First-principles data

amorphous InGaZnO4 with a low mass density of 5.53 g cm⁻³, In atom (with a share of the trapped electrons; neighbours O at 2.07, 2.28, 2.29 and 2.37 Å; nearest metal Zn at 2.73 Å; 2.83 Å from the defect) at interstitial H (charge -1; as a hydroxyl; nearest metals Zn at 2.4 Å, Ga at 2.4 Å, Ga at 2.5 Å, Ga at 2.6 Å and In at 2.7 Å); DFT-r2SCAN (remark: not checked against measurements; a learned potential made the glass; metals trap two of the electrons, and in HSE06 such forms are almost never as stable as charge +1; includes a lasting rearrangement of the glass; without the cell's charged background, about 0.2 eV higher per unit of positive charge; with the core hole its sign may differ); In 1s binding energy shift without final-state effects, relative to the In average in the defect-free film: 0.34 eV; In 1s binding energy shift without final-state effects, relative to the same atom in the absence of the defect: 0.33 eV